Simulation summary

Compound  Symmetry  Case  Theory  Remark  log₁₀ cv for 50% C trapping at 100 °C (cv in vacancies per host atom)  log₁₀ cv for 50% C trapping at 400 °C (cv in vacancies per host atom)  log₁₀ cv for 50% C trapping at 800 °C (cv in vacancies per host atom)
Ti5Si3  P63/mcm, no. 193  C at a vacancy trap on the Si sublattice  r²SCAN  not checked against measurements  -5.0  -3.3  -2.5